DFT results

formula; symmetry; theory; onset of direct absorption at 1 per μm [eV]; theoretical onset above band gap [eV]; onset of direct absorption at 10 per μm [eV]; direct absorption at 589 nm [per μm]; efficiency of an ideal solar cell 0.5 μm thick by direct absorption [%]
orthorhombic CsTcF5; Imma; r2SCAN shifted to the HSE06 gap; 4.41; 0.88; 4.48; 0.00; 0.0
YbFeF6; R-3; r2SCAN+U shifted to the HSE06 gap; 5.96; 0.72; 7.43; 0.00; 0.0